Computed values

hybrid DFT (HSE06) gives an As_{Hf} center in ferroelectric orthorhombic HfO₂ (using elemental reference phases for the atomic chemical potentials) (remark: a hybrid suits this metal reservoir poorly; not checked against measurements) a defect formation energy at mid-gap of 8.19 eV, a stable charge state q at midgap E_F of -1 e, a formation energy E_f of the defect with charge +1 for a Fermi level at the top of the valence band of 6.13 eV and a formation energy E_f of the defect with charge -1 for a Fermi level at the top of the valence band of 11.22 eV.
transition-state theory on RPBE with r2SCAN+rVV10's prefactor gives a single Cu adatom on Mo(110) with Zr in a quarter of its top layer (remark: not checked against measurements; the added element's arrangement is assumed) a single-path hopping rate in the most favorable direction at 25 °C of 1500 s⁻¹, a single-path hopping rate in the most favorable direction at 100 °C of 110000 s⁻¹, a single-path hopping rate in the most favorable direction at 250 °C of 1.5e+07 s⁻¹ and a single-path hopping rate in the most favorable direction at 400 °C of 2.3e+08 s⁻¹.
DD-PBE0 + transition-state theory with r2SCAN prefactors gives vacant O site in amorphous In–Ga–Zn oxide (In:Ga:Zn = 3:1:1) (site mean) (remark: a learned potential made the glass; not checked against measurements) a log10 of the vacancy hop rate (s⁻¹), lowest-barrier hop, charge state +2, 100 °C of 5.2, a log10 of the vacancy hop rate (s⁻¹), lowest-barrier hop, charge state +2, 250 °C of 7.4 and a log10 of the vacancy hop rate (s⁻¹), lowest-barrier hop, charge state +2, 400 °C of 8.7.
PBEsol on HSE06 geometries gives B on Si's site next to Ga on Si's site in diamond cubic Si (space group Fd-3m) (charge -1, spin 1/2, about C3v symmetry, nucleus: Si with 1 B at 2.05 Å and 3 Si at 2.39 to 2.40 Å, 2.05 Å from the atom with the most spin, mean of 3 alike) (remark: probably depends on the cell's size) a net spin within the atom's Voronoi cell of 0.015 electrons.